Computed values

r²SCAN+rVV10 predicts that PaHTeSe (R3m, rhombohedral) has a centroid of the occupied Te 5s PDOS (E_VBM = 0) of -9.81 eV, a per-atom electron population of the occupied Te(5p) states of 4.0, a centroid of the occupied Te 5p PDOS (E_VBM = 0) of -1.27 eV, a per-atom electron population of the occupied Se(4p) states of 4.2 and a centroid of the occupied Se 4p PDOS (E_VBM = 0) of -2.00 eV.
r²SCAN+rVV10 gives ScHgKCl6 (P-31c, trigonal) a centroid of the occupied Cl 3p PDOS (E_VBM = 0) of -1.50 eV.
r²SCAN+U+rVV10 gives MnPbNaCl6 (C2, monoclinic) a centroid of the occupied Cl 3p PDOS (E_VBM = 0) of -2.00 eV.
r²SCAN+rVV10 predicts that InBa2SbTe5 (Cmc21, orthorhombic) has a centroid of the occupied Sb 5s PDOS (E_VBM = 0) of -8.51 eV, a per-atom electron population of the occupied Sb(5p) states of 2.6, a per-atom electron population of the occupied Te(5s) states of 1.8, a centroid of the occupied Te 5s PDOS (E_VBM = 0) of -10.47 eV, a per-atom electron population of the occupied Te(5p) states of 4.8 and a centroid of the occupied Te 5p PDOS (E_VBM = 0) of -1.88 eV.